HSE06 ΔSCF on r2SCAN+rVV10 geometries run on bare anatase TiO2(101), I atom (in H2ISi; bonded to Si, and to Ti of the surface) of reacted SiH2I2 (split into H2ISi (on O and Ti) and I (on Ti)), coverage 0.86 per nm² (remark: its lab check passed, but had no case like this; other products may be lower) finished: binding energy E_b of the iodine 3d5/2 level with respect to the vacuum level of the surface without adsorbates (calibrated to one measured line) = 625.67 eV